First-principles data

When Ag substituting for Mg in MgScZnIn (F-43m) (1 in 8) is calculated with PBEsol, the energy of substitution is 0.04 eV.
When Mn substituting for In in PdIn (Pm-3m) (1 in 16) is calculated with MACE-MPA-0 (machine-learned potential), the energy of substitution is 0.35 eV.
We ran rMS-RPBEl on Ti on the Fe site (TiFe) (12-fold site) in epsilon-Fe5Al8 (1 out of 10) (remark: doubtful: it includes the strain energy of another functional's geometry) and found that its energy of substitution is 0.57 eV.
We ran rev-vdW-DF2 on a Sb substitutional (SbTe) in tellurium (Te) (Pm-3m) (1 out of 64) (remark: doubtful: it includes the strain energy of another functional's geometry) and found that its energy of substitution is -0.16 eV.
We ran HSE06 on I on the Se site (ISe) in francium gold selenide FrAu3Se2 (P-3m1) (1 out of 12) (remark: doubtful: it includes the strain energy of another functional's geometry) and found that its energy of substitution is 1.54 eV.
We ran r²SCAN+rVV10 on Zn on the Al site (ZnAl) (site 2 of 3) in indium aluminum nitride InAlN2 (Cm) (1 out of 8) and found that its energy of substitution is 4.31 eV.
We ran PBEsol on Ge on the Cd site (GeCd) in wurtzite cadmium(II) sulfide (P63mc) (1 out of 18) and found that its energy of substitution is 1.48 eV.
When Si on the Ge site (SiGe) in La4GeAs2 (I-42d) (1 out of 4) is calculated with r²SCAN+rVV10, the energy of substitution is 0.45 eV.
When I on the Te site (ITe) in stannite-type Cu2HgSnTe4 (1 out of 16) is calculated with MACE-MPA-0 (machine-learned potential), the energy of substitution is 0.06 eV.
When Pd on the vanadium site (Pd_V) in tetragonal lanthanum vanadate (I41/amd) (1 out of 6) is calculated with r²SCAN+rVV10, the energy of substitution is 11.40 eV.
We ran PBEsol on W on the Zr site (WZr) (site 1 of 2) in zirconium titanium nitride Zr3Ti2N5 (C2/m) (1 out of 15) and found that its energy of substitution is 3.44 eV.
We ran SevenNet-0 (machine-learned potential) on Ag on the Ga site (AgGa) in L21 FeCo2Ga (1 out of 8) and found that its energy of substitution is 2.26 eV.
When Na on the Ca site (NaCa) in calcium thiosilicate (Ca2SiS4) (Fddd) (1 out of 8) is calculated with LDA (remark: doubtful: it includes the strain energy of another functional's geometry), the energy of substitution is 3.34 eV.
We ran PBEsol on Al on the Hf site (AlHf) in rock-salt hafnium mononitride (Fm-3m) (1 out of 16) (remark: doubtful) and found that its energy of substitution is 2.17 eV.
When Ge on the Sn site (GeSn) (6-fold site) in calcium tin oxide CaSn2O4 (Imma) (1 out of 8) is calculated with r²SCAN, the energy of substitution is 0.22 eV.
When Fe on the Co site (FeCo) (site 1 of 3) in UCo3 intermetallic (C2/m) (1 out of 27) is calculated with PBEsol, the energy of substitution is 0.18 eV.